At the r2SCAN level, YGe3 in Cmcm (at 8 GPa) shows a longest Y–neighbour distance in the first coordination sphere of 3.155 Å and a relative change in volume ΔV/V0 of -7.988 %.
At the r2SCAN level, Y4SnTe4 in C2/m (ε_biax = -1.5% in the (100) plane) shows a longest Y–neighbour distance in the first coordination sphere of 3.144 Å and an out-of-plane strain normal to (100) of 1.094 %.
At the r2SCAN level, Y8Te3 in C2/m (-1% biaxial strain in the (100) plane) shows a longest Y–neighbour distance in the first coordination sphere of 4.192 Å and an out-of-plane strain normal to (100) of 0.709 %.
According to r2SCAN, La3YSc2O6 in C2/m (-0.5% uniaxial strain along [001]) has a longest Y–neighbour distance in the first coordination sphere of 2.138 Å and a mean transverse strain ε_trans of 0.183 %.
According to r2SCAN, La7YO12 in Pm (under 3 GPa) has a longest Y–neighbour distance in the first coordination sphere of 2.637 Å and a relative change in volume ΔV/V0 of -2.486 %.
At the r2SCAN level, YAlGeO5 in Pbam shows a longest Y–neighbour distance in the first coordination sphere of 2.488 Å.
At the r2SCAN level, Na4Y2ScInS8 in C2/m (+3% biaxial strain in the (100) plane) shows a longest Y–neighbour distance in the first coordination sphere of 2.775 Å and an out-of-plane strain normal to (100) of -1.485 %.
According to r2SCAN, Y4SiO8 in C2/m (under 6 GPa) has a longest Y–neighbour distance in the first coordination sphere of 2.482 Å and a relative change in volume ΔV/V0 of -3.757 %.
At the r2SCAN level, YCrO3 in Pnma (remark: not the ground state) shows a longest Y–neighbour distance in the first coordination sphere of 2.656 Å.